Simulation summary

When one Y atom on a free-standing pristine TiS2 monolayer with the octahedral 1T structure (at the relaxed adatom position) is calculated with r²SCAN+rVV10, the Bader effective charge of Y, positive for electron loss is 1.89 e, the distance of closest approach between Y and S atoms is 2.46 Å and the distance of closest approach between Y and Ti atoms is 3.56 Å.